Calculated properties

crystal	case	theory	remark	energy of the heaped or upright form less the flat-lying form [eV]
Co_4 adsorbed on pristine β-Mo2N(001)	adsorption only, no surface reaction	r2SCAN+rVV10	this method missed its lab check; rests on an intact structure that is metastable against reacting with the surface; the program warned about an electronic state; the slab's magnetism may be an artefact	1.23
Co_4 cluster on TiN(111) with F at 100% of the next-layer N sites	adsorption only, no surface reaction	r2SCAN+rVV10	this method missed its lab check; rests on an intact structure that is metastable against reacting with the surface; an idealized termination	-0.16